Computed values

[LAK on r2SCAN geometries] amorphous Ga-Zn oxide (Ga:Zn = 1:1), O atom (neighbours Ga at 1.89 Å (which has 3 O), Ga at 1.90 Å (4 O), Zn at 1.95 Å (4 O); 3.06 Å from the defect) at an O vacancy with one H 3.2 Å away (charge 0; as H on metal; the missing O was bonded to 2 Ga and 1 Zn; the metals nearest to the vacant site are Ga at 1.6 Å, Zn at 1.7 Å, Zn at 2.6 Å, Ga at 3.1 Å and Ga at 3.2 Å) (remark: a learned potential made the glass; this form is never the stable one in HSE06): net s spin on the atom (in its PAW sphere) = 0.005 electrons, net p spin on the atom (in its PAW sphere) = 0.052 electrons
[DFT-r2SCAN] cubic ordered Mg0.125Zn0.875Se (No. 216), platinum substituting for zinc (PtZn), an ordered alloy, on the 4b site with 4 Se neighbours at a mean 2.47 Å: distance from the Pt atom to its nearest neighbour, Se (charge 0) = 2.52 Å, displacement of the Pt atom from the lattice site (charge 0) = 0.17 Å, distance from the Pt atom to its nearest neighbour, Se (charge -1) = 2.50 Å, displacement of the Pt atom from the lattice site (charge -1) = 0.14 Å, distance from the Pt atom to its nearest neighbour, Se (charge -2) = 2.49 Å, displacement of the Pt atom from the lattice site (charge -2) = 0.74 Å
[DD-PBE0] O interstitial in amorphous In2O3, at a site where it rests at charge 0 as a peroxide ion, with O bonded to In at 2.20 Å, In at 2.49 Å, In at 2.58 Å, In at 2.65 Å, and O bonded to In at 2.21 Å, In at 2.27 Å, In at 2.31 Å, Fermi level at the conduction band minimum, against ½O2 (remark: a learned potential made the glass; not checked against measurements, and a related check on crystals missed; a single hole may be bound too weakly; one site in one model; a lower form of another sort isn't counted): formation energy (charge -1) = 0.72 eV
[r2SCAN+rVV10] (01-12) InF3 surface, ligand transfer F* + SnCl4 → Cl* + SnFCl3, which hands Cl to a top In atom (originally bonded to 6 F), 1.17 nm² cell (remark: this method missed its lab check on barriers; a higher saddle may lie on the way; a lower path may exist; the barrier may be largely the molecule's release from another site; the saddle may be that of another motion): activation barrier (from the adsorbed state) = 1.19 eV, transition-state energy (relative to the separated reactants) = -0.46 eV, reverse barrier (from an intermediate) = 0.56 eV
[rev-vdW-DF2] bare rutile TiO2(110), ordered monolayer of the phosphonic acid C6H6F9O3P (R-PO(OH)2 → RPO3H* + H*, R = 1H,1H,2H,2H-perfluorohexyl, H* on a surface anion), 3.49 molecules per nm², 2 per cell (remark: this kind of calculation missed its lab check; sensitive to the slab's thickness; protons moved, so the layer isn't quite the equation's product): monolayer thickness (from the uncoated surface's top atom to the molecules', not counting H) = 10.2 Å
[ωB97M-V//r2SCAN+rVV10] MoF6 adsorbed on hydroxylated wurtzite ZnO(0001) with 5.6 bridging OH per nm², coverage 0.92 per nm², intact (remark: not checked against measurements; partly dissociated, with a bond stretched by over 18%; the slab has an unscreened polarization field; a bond of the surface opens): adsorption energy (negative if bound) = -3.33 eV
[transition-state theory on r2SCAN+rVV10 with PBEsol's prefactor] isolated Sb adatom on Rh(110) (remark: this method missed its lab check on barriers; the slab's magnetism may be an artefact; the prefactor is assumed, and may be tenfold off): rate per path of exchange with a surface atom (25 °C) = 1.2e-06 s⁻¹, rate per path of exchange with a surface atom (100 °C) = 0.0052 s⁻¹, rate per path of exchange with a surface atom (250 °C) = 74 s⁻¹, rate per path of exchange with a surface atom (400 °C) = 15000 s⁻¹
[LAK on r2SCAN geometries] amorphous In-Ga-Zn oxide (In:Ga:Zn = 3:1:1), O atom (bonded to 1 In and 2 Ga; 2.83 Å from the defect) at an O vacancy (charge +2; the missing O was bonded to 3 In and 1 Zn; nearest metals Zn at 2.1 Å, In at 2.3 Å, In at 2.4 Å, In at 2.6 Å and Ga at 3.8 Å) (remark: such values missed their lab check; a learned potential made the glass): quadrupole coupling C_Q of ¹⁷O = 3.35 MHz
[binary-encounter-Bethe (BEB) theory on G0W0 levels//ωB97X-D3(BJ)] gaseous NbF5(SMe2), name: (dimethyl sulfide)pentafluoroniobium (remark: not checked against measurements): electron-impact ionization rate coefficient (Maxwellian electrons, kT = 2 eV) = 1.5e-16 m³/s, electron-impact ionization rate coefficient (Maxwellian electrons, kT = 3 eV) = 1.7e-15 m³/s, electron-impact ionization rate coefficient (Maxwellian electrons, kT = 5 eV) = 1.5e-14 m³/s, electron-impact ionization rate coefficient (Maxwellian electrons, kT = 10 eV) = 9.9e-14 m³/s
[r2SCAN+rVV10] hydroxylated α-Al2O3(0001) surface with 15.3 nm⁻² of bridging OH, reaction O-H* + SiH2(NMe2)2 → O-SiH2(NMe2)* + HNMe2 (first ligand exchange), 1.37 nm² cell (remark: not checked against measurements): adsorption energy before reaction (negative if bound) = -0.68 eV, reaction energy (from the separated reactants to the separated products) = -0.62 eV, reaction energy (from the separated reactants to the separated products, at the best site found) = -0.97 eV, reaction energy (from the separated reactants to the adsorbed products, before desorption) = -1.30 eV, desorption energy of the gaseous product = 0.67 eV
[r2SCAN+rVV10] hydrogenated a-SiC containing 42 atom % H (Si40C44H60 supercell), reaction Si-CH3 + CH3OH → Si-OCH3 + CH4 of one molecule with one Si-CH3 bond, at one 1.86 Å bond picked as typical, with the attacked Si bonded to 4 C, and the leaving C to 3 H and 1 Si at angles of 107°, 113° and 114° to the bond, with the molecule beside it, before it reacts (remark: the glass is a bond-switching model): distance from the attacked Si to the leaving C = 1.87 Å, distance from the attacked Si to the molecule's O = 5.24 Å, distance from the molecule's O to the transferred H = 0.97 Å, distance from the leaving C to the transferred H = 5.37 Å
[HSE06 on r2SCAN geometries] amorphous In-Zn oxide (In:Zn = 2:1), O atom (bonded to 2 In and 2 Zn; 2.47 Å from the defect) at interstitial H (charge -1; as H on metal; nearest metals In at 1.8 Å, Zn at 2.2 Å, Zn at 2.5 Å, In at 2.7 Å and In at 3.0 Å) (remark: such values missed their lab check; a learned potential made the glass; usually not the lowest form at this charge; includes a lasting rearrangement of the glass): quadrupole coupling C_Q of ¹⁷O = -2.05 MHz